Calculated properties

compound & symmetry & system & theory & remark & result \\
\hline
C & Fd-3m, #227 & strontium on a lattice site, charge +1, 3 unpaired electrons, no free-carrier scattering, 1e20 defects/cm³ & PBEsol (partly with r²SCAN force constants) + T-matrix and Boltzmann transport & the same calculation in r2SCAN missed its lab check on dopants that give free carriers; leaves out scattering by the defect's spin or reorientation; from a small supercell, whose images affect the defect strongly & phonon thermal conductivity at 200 K 534 W/m-K; phonon thermal conductivity at 400 K 381 W/m-K; phonon thermal conductivity at 600 K 349 W/m-K \\
Si(100)-(2×1), with one OH and one H on each dimer, and every OH on the same side of the row & - & C atom (in a molecule with no bond to the surface; bonded to 3 F and C) of intact adsorbed CF3COOH, coverage 0.85 per nm² & r²SCAN on r²SCAN+rVV10 geometries & the surface is metastable, as it has a lower form; at best metastable, as a reacted form is lower & C Bader charge (ground state) 1.90 e \\
Ru(CO)5 on the (0001) surface of ruthenium precovered with 7.5 CO species per nm² & - & 1.59 nm² cell & optB88-vdW//rev-vdW-DF2 & the same calculation in rev-vdW-DF2 missed its lab check on clean surfaces; a ligand is bound by another atom than usual; an adsorbed state may be short-lived; it may split as it lands & E_ads − E_ads(clean surface), positive if weaker 0.99 eV \\
gaseous CrI & - & name: chromium monoiodide & G0W0@ωB97X-D3(BJ)//ωB97X-D3(BJ) & not checked against measurements & BE of occupied level 7 (levels counted from the highest, degeneracies grouped) 10.0 eV; BE of occupied level 8 (levels counted from the highest, degeneracies grouped) 19.5 eV \\
polar Pca2₁ phase of ZrO2 with 12.5 cat.% Eu and compensating vacancies on 3.12% of O sites & - & stress-free, one quasi-random Zr28Eu4O62 cell & r²SCAN+rVV10 & not checked against measurements; a more distorted form of the stress-free polar phase is lower & direction-averaged optical permittivity 4.88 \\
rutile TiO2 codoped with 2 Mg_Ti and 4 Sb_Ti per 12 f.u. & - & lowest arrangement found, stress-free, space group Pmmn, the ideal rutile cell's axes a ≤ b, single domain at 0 K and fixed strain & DFT-LDA & the same calculation in r2SCAN+rVV10 missed its lab check; undoped rutile TiO2 comes out much too soft & mean static dielectric constant ε0 29.0; static dielectric constant along a 32.9; b-axis static k value 32.9; static dielectric constant along c 21.2 \\
CdS & P63mc & wurtzite structure, in tension along [2-1-10], other stresses relaxed & r2SCAN meta-GGA & - & E_strain at tensile strain ε = 1% 0.4 meV/atom; E_strain at tensile strain ε = 2.5% 2.4 meV/atom; E_strain at tensile strain ε = 5% 9.0 meV/atom; E_strain at tensile strain ε = 7.5% 19.6 meV/atom; E_strain at tensile strain ε = 10% 33.3 meV/atom; E_strain at tensile strain ε = 12.5% 49.7 meV/atom \\
monoclinic ZrO2 & - & scandium dopant on a zirconium site & r2SCAN meta-GGA & - & Q_Bader(Sc), q = +1 2.12 e; Q_Bader(Sc), q = -1 2.12 e \\